non-crystalline SiO$_2$ bearing 4.1 fluorine atoms per nm², etch step (*O)SiF3 + *Si-F → *O-*Si + SiF4(g), where the two that stay were already bonded before the step (SiF4 leaving, with a neighbour's F; once the site has reacted with 1 HF), Si site, reactant r(Si-F) = 1.56, 1.57, 1.57 Å and r(Si-O) = 1.61 Å, rupture of the 1.61 Å bond, A$_{cell}$ = 1.45 nm² by HSE06-D3(BJ)//r2SCAN+rVV10 (remark: one edge is a state of the slab's back; one patch of a glass that a learned potential made; one site of one small amorphous model; the surface is metastable, as it has a lower form) => calculated initial thin-slab band gap including surface states 7.62 eV, E$_{HOMO}$ − E$_{vac}$ of the slab before reaction -9.85 eV, E$_{LUMO}$ (slab, before reaction, vs. vacuum) -2.23 eV, calculated band gap E$_g$ of the thin slab after reaction (surface states included, any gas-phase product removed) 6.55 eV, E$_{HOMO}$ − E$_{vac}$ of the slab (after the step, any gaseous product desorbed) -9.22 eV, bottom of the slab's unoccupied states relative to vacuum at the end of the step, with any evolved gas removed -2.67 eV
otherwise clean AlN(10$\bar{1}$0), reaction B(C2H5)3(g) + NH2* → NH(B(C2H5)2)* + C2H6(g) (exchange with a surface group; the two bonds swap partners) at a surface Al atom, H adsorbed on a neighboring N atom, simulation cell of 1.23 nm² by HSE06-D3(BJ)//r2SCAN+rVV10 (remark: its k-points omit Γ, so the gap may be too wide) => calculated band gap of the thin slab before the reaction step (surface states included) 3.99 eV, E$_{HOMO}$ − E$_{vac}$ of the slab before the reaction step -6.09 eV, pre-reaction slab LUMO (vs. vacuum) -2.10 eV, calculated E$_{gap}$ (thin slab, incl. surface states, TS) 3.77 eV, calculated thin-slab E$_g$ including surface states after reaction and desorption of any gaseous byproduct 3.99 eV, energy of the slab's highest occupied state with respect to vacuum after reaction and desorption of any gaseous byproduct -6.01 eV